Bi$_2$Sb$_2$Te$_3$(11-20) surface (R-3m), 10.9 Å film; PBEsol+D3(BJ); computed electronic band gap 0.0 eV
Mo4ReS9Te (No. 8); rVV10; atomic volume 19 Å³/atom
Sc2Zr3TiNb2C8 (C2/m); DFT-r2SCAN; mean nearest-neighbour (NN) distance of zirconium for a coordination number of 6 2.305 Å; mean nearest-neighbour (NN) distance of titanium for a coordination number of 6 2.245 Å
MnSe (R-3m); DFT (LDA) (remark: not the ground state); electronic density of states near the Fermi level (within about 0.4 eV) 0.672 states/eV per atom; degree of spin polarisation around E$_F$ -4.84 %; largest single-site spin moment (m$_{max}$) 4.236 μB
BiInS$_2$(010) surface (C2/m), 5.6 Å film; HISS; computed direct band gap 1.534 eV
ordered TiIn$_{0.5}$Ga$_{0.5}$(110) surface (P4/mmm), 8.1 Å film; r2SCAN+D3(BJ); electronic density of states near the Fermi level (within about 0.2 eV) 0.990 states/eV per atom
As$_3$Rb$_2$ (Fmmm), neutral Rb vacancy (V$_\text{Rb}$) (8-fold site), 30-atom cell, Rb-rich; MACE-MPA-0 (machine-learned potential); formation energy E$_f$ 1.4 eV
Se$_5$TeW$_3$ (Cm); r2SCAN+D3(BJ); E$_{form}$ -0.5 eV/atom
Cl$_3$Rb(100) surface (P-1), 5.5 Å film; HSE12s; IP 8.1 eV
Pt2B (Fddd), neutral Pt interstitial, 24-atom cell; r2SCAN-L; electronic density of states near the Fermi level (within about 0.4 eV) 0.368 states/eV per atom
Hf2TiSnZn2N2 (Amm2); PET-OMAD-S (machine-learned potential); Θ$_D$ (elastic) 307.3 K
AlNb$_2$Zr (P4/mmm); DFT-r2SCAN; unit cell dimension a 4.019 Å; unit-cell parameter c 4.611 Å
CuGeAsSe (R3m), neutral Se interstitial, 28-atom cell, from the pure elements; optPBE-vdW (remark: doubtful: it includes the strain energy of another functional's geometry); formation energy E$_f$ 2.3 eV
Al$_{10}$TiZn$_4$Zr (P-1); DFT-r2SCAN; mean nearest-neighbour (NN) distance of zirconium for a coordination number of 12 2.857 Å
LaMgZn(10-10) surface (P-62m), 19.1 Å film; DFT-r2SCAN; γ$_{surf}$ 1.0 J m-2
AsIn$_6$N$_4$P (P3m1); DFT-r2SCAN; unit cell dimension a 3.740 Å; unit-cell parameter c 18.81 Å
AgIr$_3$Sc$_4$(11-20) surface (R-3m), 4.6 Å film; DFT-r2SCAN; γ$_{surf}$ 1.5 J m-2
NbTi2C3 (P-3m1), neutral H interstitial, 24-atom cell; BLYP; electronic density of states near the Fermi level (within about 0.4 eV) 0.283 states/eV per atom
Cd$_2$HgMg$_3$S$_6$ (Cm), Cu atom occupying a Cd lattice site (Cu$_\text{Cd}$) (site 2 of 2), 1 in 6; r2SCAN+D4 (remark: doubtful: it includes the strain energy of another functional's geometry); substitution energy 1.9 eV
MgNSc$_3$ (P1), O atom occupying a N lattice site (O$_\text{N}$) (site 2 of 2), 1 in 6; DFT-r2SCAN; electronic density of states near the Fermi level (within about 0.4 eV) 0.865 states/eV per atom
ScTiN (Pnma), (100) surface, 8.0 Å film; DFT-HSE06 (remark: doubtful: it includes the strain energy of another functional's geometry); γ$_{surf}$ 1.8 J m-2
BeCrS$_7$Y$_3$ (P6$_3$); PBEsol+DMFT (remark: not the ground state); largest lasting magnetic moment of any d shell in the paramagnetic regime 3.049 μB; largest instantaneous d-shell magnetic moment 3.278 μB
HfMoNb$_2$(110) surface (P4/mmm), 4.6 Å film; DFT-r2SCAN; work function Φ 4.3 eV
Sb4SSe3Te2 (Cm); HSE06+D3; computed max. energy gap near E$_F$ 0.734 eV; computed E$_{gap}$ (HOMO-LUMO) 0.734 eV
RhPt (I41/amd), (110) surface, 6.8 Å film; rev-vdW-DF2 (remark: doubtful: it includes the strain energy of another functional's geometry); γ$_{surf}$ 2.6 J m-2
ordered PtGe$_{0.5}$Si$_{0.5}$(010) surface (Pmc2$_1$), 12.0 Å film; DFT-HSE06 (remark: doubtful: it includes the strain energy of another functional's geometry); γ$_{surf}$ 2.0 J m-2
Hf$_5$Si$_3$ (P6$_3$/mcm), Co atom occupying a Si lattice site (Co$_\text{Si}$), 1 in 12; DFT-r2SCAN; electronic density of states near the Fermi level (within about 0.4 eV) 0.554 states/eV per atom
Nb3Au (Pm-3n), Ir substituting for Nb, 1 in 24; vdW-DF-cx; electronic density of states near the Fermi level (within about 0.4 eV) 1.100 states/eV per atom
H$_4$Hf$_4$I$_4$SeTe$_3$ (R3m); rVV10; G$_H$ 21.21 GPa; modulus of elasticity (Hill average) 53.66 GPa; single-crystal elastic constant C11 115.4 GPa; single-crystal elastic constant C12 34.89 GPa; single-crystal elastic constant C13 11.00 GPa; single-crystal elastic constant C33 44.48 GPa
MoPtSe$_6$V, neutral Se vacancy (Vac$_\text{Se}$) (next to 2 Mo and 1 Pt) in a sheet, 27-atom cell, from the pure elements; DFT-HSE06 (remark: doubtful: it includes the strain energy of another functional's geometry); formation energy E$_f$ 1.4 eV
CoScZr$_2$(001) surface (Pnma), 8.5 Å film; r2SCAN+rVV10 (remark: doubtful: it includes the strain energy of another functional's geometry); γ$_{surf}$ 2.0 J m-2
HfMn$_2$O$_8$W(010) surface (Cmmm), 10.5 Å film; DFT-HSE06 (remark: not the ground state); mean NN distance 1.914 Å; film thickness t from the outermost nuclear positions 9.567 Å; minimum nearest-neighbour distance 1.805 Å